Simulation summary

* LiPdSn4 [I4/mcm], (001) surface: r2SCAN+rVV10 surface energy 0.50 J/m²